Crystal & Symmetry & Case & Method & Result \\
\hline
AlIn$_6$P$_4$As$_3$ & Cm & neutral In vacancy (site 5 of 6), 42-atom supercell, referenced to the pure elements & r²SCAN & energy of formation 3.75 eV \\
NbAs$_2$(100) surface & C2/m & film 8.1 angstroms in thickness & PET-OMat-S (machine-learned potential) & surface energy γ 1.14 J m-2 \\
Mn4CoAl5 & P4/mmm & (110) surface, 7.8 Å film & r²SCAN & surface energy γ 1.82 J m-2 \\
MoHfN & P4/nmm & substitutional Zr impurity at the Hf site, doped with 25% zirconium & GGA-PBEsol & density of states within about 0.4 eV of the Fermi energy 0.423 states/eV per atom \\